First-principles data

At the GGA-PBEsol level, the (0001) face of bismuth oxide (R-3c) (9.2 Å film) shows an electron affinity of 2.01 eV.
At the rev-vdW-DF2 level, a nanosheet of tin monoxide (Pbcm) (1 layer) shows a formation enthalpy of -1.35 eV per atom.
According to PBE+D3(BJ), Nb2W2S6TeSe (Pm) has an atomic volume of 19.2 Å³ per atom.
At the r²SCAN level, the (100) face of NaAlGe (P4/nmm) (10.4 Å film) shows an electronic density of states near the Fermi level (within about 0.2 eV) of 0.149 states/eV per atom.
According to r²SCAN, the (010) face of In2GaAs3 (Cc) (12.6 Å film) has an electron affinity of 4.10 eV.
At the GGA-PBEsol level, the (110) face of V2WTi (Fm-3m) (8.7 Å film) shows a WF of 4.72 eV.
At the RPBE+D3 level, H_i^{×} in cubic gallium nitride (32-atom cell, Ga-rich) (remark: doubtful: it includes the strain energy of another functional's geometry) shows an E_form of 2.74 eV.
At the r2SCAN+rVV10 level, a nanosheet of BiInSb2Te6 (Cm) (2 layers) (remark: doubtful) shows a VBM depth below vacuum of 4.88 eV.
According to r²SCAN, GeSi2C2Sn (I-4m2) has a formation enthalpy of 0.42 eV per atom.
At the GGA-PBEsol level, a neutral Hf vacancy in HfZr3O8 (P-4m2) (48-atom cell, from the pure elements) shows an E_form of 16.86 eV.
According to GGA-PBEsol, Al_Se in K2CdSe2O6 (R-3m) (1 in 8) (remark: doubtful: two programs disagree under PBEsol) has a substitution energy E_sub of -1.23 eV.
According to LDA, a sheet of In6TeSe2S3 (Cm) (2 layers) (remark: doubtful) has a VBM depth below vacuum of 6.08 eV.
According to r²SCAN, the (11-20) face of InGaP2 (P3m1) (10.0 Å film) has a VBM depth below vacuum of 5.51 eV.
According to AM05, a (100) film of RhCo (about 8 Å thick ({0001} on the underlying hexagonal axes)) has a WF of 4.94 eV.
At the GGA-PBE level, a sheet of VS2 (P-3m1) (1 layer) shows an electronic density of states near the Fermi level (within about 0.2 eV) of 0.783 states/eV per atom.
According to GGA-PBE, In_Cr in Sr3CrN3 (P63/m) (1 in 4) has a substitution energy E_sub of 2.77 eV.